Computed values

Calculations on the gas-phase reaction Ta(NEt)(OiPr)3 → Ta(NEt)(OH)(OiPr)2 + propene with CCSD(T)//PBE0-D3(BJ) (remark: not checked against measurements) yield a reaction enthalpy ΔH_r at T = 298 K of 72.9 kJ mol⁻¹.
With PBE0-D3(BJ), we obtain for the gas-phase reaction AlEt2Cl + HF → AlEtFCl + C2H6 a reaction enthalpy ΔH_r at T = 298 K of -180.7 kJ mol⁻¹ and a reaction entropy at 298 K and 1 bar of 8 J/(mol K).